compound	space group	functional	calculated bandgap energy [eV]
MnAlSn	I4mm, No. 107	r2SCAN	0.72